Co3ZnN [Pm-3m]; r²SCAN; magnetic moment 0.7 μB/atom
SrAs2O6 [P-31m]; r2SCANh; magnetic moment 0.0 μB/atom
Rb2CaF4 [I4/mmm]; r2SCAN+rVV10; magnetic moment 0.0 μB/atom
Mn4N3 [I4/mmm]; r²SCAN; magnetic moment 0.1 μB/atom
SiBCNH3Cl5 [P21/m]; r²SCAN; magnetic moment 0.0 μB/atom
CoNb3S6 [P6322]; r2SCAN+rVV10; magnetic moment 0.0 μB/atom
CaCo4(TeO3)4Br2 [C2/c]; r2SCAN+U+rVV10 (remark: the magnetic order is undecided); magnetic moment 0.0 μB/atom
LiAg2F4 [Fddd]; r²SCAN (remark: the magnetic order is undecided); magnetic moment 0.1 μB/atom
ordered Sr0.5Ca0.5O2 [C2/m]; r²SCAN; magnetic moment 0.0 μB/atom
zinc-blende GaSb; r²SCAN; magnetic moment 0.0 μB/atom
Ag2GeS3 [Cmc21]; r2SCAN+rVV10; magnetic moment 0.0 μB/atom
LaRuSi2 [P21/m]; r²SCAN; magnetic moment 0.0 μB/atom
InVO4 [P-1]; r²SCAN; magnetic moment 0.0 μB/atom
Fe6Al5Ge [P2/m]; r²SCAN; magnetic moment 0.0 μB/atom
Ba(N3)Cl [P21/m]; r²SCAN; magnetic moment 0.0 μB/atom
Ca2PbO4 [Pbam]; r2SCAN+rVV10; magnetic moment 0.0 μB/atom